Compound  System  Functional  Remark  Result
the reaction AlH3(N(CH3)3)* → AlH3* + N(CH3)3* on Al-terminated Al3Ti(110) precovered with 17.9 Ti per nm²  1.4 nm² cell  harmonic transition-state theory on optB88-vdW//rev-vdW-DF2  the same calculation in rev-vdW-DF2 missed its lab check on clean surfaces' barriers; the surface itself rearranges; the program warned about an electronic state; may be too fast, as any rise to the separated fragments isn't counted; further bonds break past the saddle  log10 of the probability of reaction per surface impingement from the gas at 300 °C 0.0
amorphous Ru70Ta30 with one Ru atom replaced by Zn  mean over sites  RPBE on r2SCAN geometries  not checked against measurements; a learned potential made the glass; sites were chosen for an easy hop of the host's atom  dopant–vacancy pair binding energy, adjacent Ru vacancy, positive if attractive 0.22 eV; hopping barrier to a neighbouring vacant Ru site 0.14 eV
(001)-oriented ferroelectric KNbO3 film (P4mm) sandwiched between short-circuited cobalt-terminated CoAl(001) electrodes  16 cation planes thick, ending in NbO2 below and KO above, CsCl-type CoAl strained to fit the film, abrupt single-domain model, polarized toward the top interface, planes counted from the interface that the polarization points away from  r2SCAN+rVV10  not checked against measurements  layer-resolved out-of-plane cation–anion polar shift (cation layer 1) 0.05 Å; layer-resolved out-of-plane cation–anion polar shift (cation layer 2) 0.10 Å; layer-resolved out-of-plane cation–anion polar shift (cation layer 3) 0.12 Å; layer-resolved out-of-plane cation–anion polar shift (cation layer 4) 0.08 Å; layer-resolved out-of-plane cation–anion polar shift (cation layer 5) 0.13 Å; layer-resolved out-of-plane cation–anion polar shift (cation layer 6) 0.08 Å
hydroxylated α-cristobalite SiO2(101) (single silanols, 4.9 OH/nm²)  loss peak (mostly the O-H stretch of weakly hydrogen-bonded OH bonded to Si) in the infrared difference spectrum (after less before, reacting groups only, field normal to the surface, 20 cm-1 line width) of the step In-O-H* + HfCl4 → In-O-HfCl3* + HCl (earlier: InMe3 binds at O-H and loses Me as CH4, then H2O replaces the grafted group's Me with OH, releasing CH4 (twice)), 1.6 nm² cell  r2SCAN+rVV10  such values missed their lab check in r2SCAN+rVV10; the product may have lower forms  harmonic frequency 3715 cm-1
non-crystalline In–Ga–Zn oxide with [In]:[Ga]:[Zn] = 2:1:3  O atom (bonded to 1 In, 1 Ga and 2 Zn; 3.55 Å from the defect) at an O vacancy (charge 0; the missing O was bonded to 1 In and 3 Zn; nearest metals In at 1.4 Å, Zn at 1.9 Å, Zn at 2.0 Å, Zn at 2.2 Å and Zn at 3.2 Å)  r2SCAN  such values missed their lab check; a learned potential made the glass  ¹⁷O NMR quadrupolar coupling parameter C_Q 4.57 MHz; quadrupolar asymmetry 0.40
gas-phase ligand exchange MoOCl3 + (CH3)2NNH2 → MoO(CH3N(CH3)NH)Cl2 + HCl  -  transition-state theory with Eckart tunneling on ωB97M-V//ωB97X-D3(BJ)  this method missed its lab check on rates; overstated, as the saddle lies below the reactants  base-10 logarithm of the high-pressure-limit probability of reaction per collision at 100 °C -3.6; base-10 logarithm of the high-pressure-limit probability of reaction per collision at 200 °C -4.3; base-10 logarithm of the high-pressure-limit probability of reaction per collision at 300 °C -4.7; base-10 logarithm of the high-pressure-limit probability of reaction per collision at 400 °C -5.0
gaseous SiCl(N(CH3)2)3  -  ωB97X-D3(BJ)  -  dipole moment 2.37 D
a-ZrSiO4  one Ar atom, at one cell's lowest site, centred 2.78 Å from the nearest atom of the undisturbed glass, closest contact Ar to O 2.94 Å  rev-vdW-DF2 on r2SCAN+rVV10 geometries  not checked against measurements; a learned potential made the glass  dissolution energy (referenced to the free gas, negative if favorable) -0.04 eV
a bilayer of MoSiGeN4 (N-Si-N-Mo-N-Ge-N from the bottom) in AbBcBbA BcCaCcB stacking  sites lettered from the bottom, anions in capitals  LDA  not checked against measurements  interlayer spacing d (between the facing atomic planes) 2.947 Å; electrostatic potential difference (vacuum above minus vacuum below) -938.9 mV; rigid-layer shear mode frequency 15.1 cm-1; rigid-layer breathing mode frequency 26.0 cm-1
amorphous indium gallium magnesium oxide (In:Ga:Mg = 1:1:1 in atomic ratio) with interstitial hydrogen  154-atom sample no. 5  HSE06 (relaxed in HSE06)  a learned potential made the glass; not checked against measurements; the RPA puts such levels lower in energy  (+1/-1) CTL below the CBM (minimum-energy site for each charge, hydridic H only at -1) -0.79 eV; (+1/-1) charge transition level below the conduction band minimum, between the most stable site of each charge state -0.43 eV
one Ne atom on free-standing monolayer h-BN with a 13-atom hole (the three rings about one B) whose 9 rim atoms each carry one H  in its physisorption well  r2SCAN+rVV10  -  distance along the surface normal from the sheet mid-plane 0.21 Å; distance to the defect center projected onto the sheet plane 0.04 Å; partial charge on Ne (Bader) -0.01 e; shortest distance between the guest Ne and the H atoms of the sheet 2.92 Å; maximum atomic displacement in the sheet 0.03 Å; total m_spin 0.00 μ_B
BP (F-43m) with Se on 3.12% of the P sites (1.3×10²¹ cm⁻³)  periodic array of neutral dopants, at the undoped r2SCAN lattice, no spin-orbit coupling  r2SCAN  not checked against measurements  EF − EC (undoped host with the same number of electrons in jellium) 0.305 eV
Ir(111) slab with a p(2×2) array of O adatoms in threefold fcc positions (¼ monolayer)  P atom (bonded to 3 Cl, and to Ir of the surface) of intact adsorbed PCl3, coverage 0.98 per nm²  r2SCAN ΔSCF on r2SCAN+rVV10 geometries  its lab check passed, but had no case like this; at best metastable, as a reacted form is lower  BE(P 2p3/2) relative to the Fermi edge with single-line experimental calibration 132.38 eV
first transition state of Ge-O bond breaking in the aqueous etching of GeO2 by HF (modeled with the Ge(OH)3-OGe(OH)3 cluster)  no further explicit waters, etchant at 1 mol/L, associative path; at this point: Ge-F forms and H transfer  B3LYP-D4/C-PCM  -  length of the Ge–O bond to the leaving group 1.742 Å; magnitude of the imaginary vibrational frequency 79 cm-1; forming Ge–F bond distance 2.539 Å; angle of the bond being formed to the leaving-group bond 70 deg
bare (1-102) surface of α-Al2O3  ordered monolayer of the amine C4H11N (R-NH2 → RNH2*, R = butyl)  rev-vdW-DF2  not checked against measurements; a small difference, which magnifies errors  ΔE_rxn per additional molecule for a coverage change from 2.74 to 4.11 nm⁻² (exothermic if negative) -1.9 eV
Si(110) slab with H atoms on the remaining surface sites  band of the Si-H stretch of SiH bonded to three Si (mixed with the Ge-H stretch of GeH3 bonded to Si; 3 modes per cell) at the reacting site after the step Ge2H6(g) → GeH3* + GeH3* (at two bonded surface atoms (bare Si and bare Ge)), 1.3 nm² cell  r2SCAN+rVV10  the product may have lower forms  ω_harm (intensity-weighted mean) 2155 cm-1; Morse estimate of the anharmonic vibrational wave number 2077 cm-1; harmonic vibrational frequency upon H-to-D isotopic substitution 1543 cm-1
a free-standing (101) film of 6 cation layers cut from tetragonal (P42/nmc) HfO2  indexed on a 3.6 × 3.6 × 5.2 Å cell, with 2 H2O taken up on each face, doped with 1 Ti for Hf per 45 Å² cell, dopants in the second cation layer at the face with the lower vacuum level before doping  one-shot HSE06 on r2SCAN+rVV10 orbitals and geometries  the same calculation in r2SCAN+rVV10 missed its lab check; the doped film is only metastable  ΔE_seg(Ti) referenced to the slab centre (favourable if < 0) -0.184 eV per Ti
ZrF4(-111) in the β phase  reaction Zr(C2H5)3* + F* + Zn(C2H5)2(g) → Zr(C2H5)4* + ZnF(C2H5)(g) at a top Zr atom (originally bonded to 6 F), 1.80 nm² cell  RPBE//r2SCAN+rVV10  not checked against measurements  ΔE_uptake of the ligand 1.79 eV
amorphous indium gallium oxide with an atomic In:Ga ratio of 1:2  O atom (bonded to 1 In and 2 Ga; 3.41 Å from the defect) at interstitial H (charge -1; as a hydroxyl; nearest metals Ga at 2.4 Å, Ga at 2.6 Å, In at 2.6 Å, Ga at 2.7 Å and In at 3.0 Å)  r2SCAN  not checked against measurements; a learned potential made the glass; metals trap two of the electrons, and in HSE06 such forms are almost never as stable as charge +1; without the cell's charged background, about 0.2 eV higher per unit of positive charge; with the core hole its sign may differ  initial-state O 1s core-level shift (CLS) from the mean O binding energy in the defect-free film -0.36 eV; initial-state ΔBE(O 1s) vs. the same atom without the defect 0.26 eV
diamond(111), with one H on each top C atom, after replacing 4.6 H per nm² by F  removal of one surface atom as CF2(g), 0.88 nm² cell  RPBE//r2SCAN+rVV10  not checked against measurements; an upper bound  lowest removal energy found among the sites, with any ligands supplied by the surface 8.12 eV
Mg substituting for Ni at the Σ3 (111)[1-10] symmetric tilt grain boundary in CsCl-type NiAl  1.76 solute atoms per nm²  r2SCAN + Landauer transport  this method missed its lab check on pure metals' clean boundaries; may not be converged  segregation-induced change in GB specific resistance 0.053 fΩ m²; areal resistance 0.752 fΩ m²; mean electron reflectance 44.8 %; areal Landauer conductance 0.5960 ×10¹⁵ S/m²
baddeleyite (ZrO2)  Hf on the Zr site complexed with C on the O site (HfZr–CO), charge -1, spin 1/2, on the O site with 4 Zr at a mean 2.21 Å, about C1 symmetry  HSE06  this charge is never the stable one  N↑ − N↓ summed over all C atoms 0.69 electrons; N↑ − N↓ summed over all Hf atoms 0.00 electrons; N↑ − N↓ summed over all O atoms 0.17 electrons; N↑ − N↓ summed over all Zr atoms 0.13 electrons
[Zr(C2H3O2)(OH)2(H2O)5]⁺(aq)  dodecahedral, singlet, ligand bound by 1 carboxyl O; ligand, in any protonation state: acetate  ωB97M-V/SMD//B3LYP-D4 with no outer waters  -  HOMO energy -10.530 eV; ε_LUMO (orbital may be diffuse) 0.499 eV; gas-to-solution transfer energy (continuum solvent model) -374.2 kJ mol⁻¹; μ (center-of-mass origin) 10.33 D
a (001) superlattice of perovskite BaTiO3 and BaZrO3  1 and 1 cation planes in turn, stress-free, space group Amm2, pseudocubic axes a ≤ b, single domain at 0 K and fixed strain  PBEsol  the same calculation in r2SCAN+rVV10 missed its lab check; the cell is polar, so this may be a frozen ferroelectric's response; its symmetry isn't settled  mean static relative permittivity 44.2; out-of-plane static dielectric constant 63.0; static dielectric constant along a 34.9; static relative permittivity along the b axis 34.9; static k value in the c direction 63.0